We ran PBEsol on HSE06 geometries on the (Y(Hf) + Zr(Hf)) complex in polar orthorhombic hafnium oxide (Pca21, no. 29) (charge +1, spin 1, about C1 symmetry, nucleus: O with 2 Hf at 2.02 to 2.12 Å and 1 Y at 2.42 Å, 2.34 Å from the atom with the most spin) (remark: the electron may be partly the host's own) and found that its ¹⁷O isotropic hyperfine coupling constant is -12.2 MHz, its ¹⁷O anisotropic hfi parameter (A∥ − a)/2 is -25.5 MHz, its e²qQ/h for ¹⁷O is -5.05 MHz and its Voronoi spin population of the atom is 0.344 electrons.
When Cl on O's site next to F on O's site in α-Al2O3 (R-3c) (charge -1, spin 1/2, about C1 symmetry, nucleus: O with 4 Al at 1.79 to 2.02 Å, 2.67 Å from the atom with the most spin) is calculated with HSE06 hybrid DFT (remark: this charge is never the stable one), the ¹⁷O isotropic hyperfine coupling constant is -93.8 MHz, the ¹⁷O anisotropic hfi parameter (A∥ − a)/2 is -10.7 MHz, the e²qQ/h for ¹⁷O is 2.52 MHz, the EFG asymmetry parameter η is 0.28, the Voronoi spin population of the atom is 0.079 electrons and the s contribution to the site's PAW-sphere spin magnetisation is 0.010 electrons.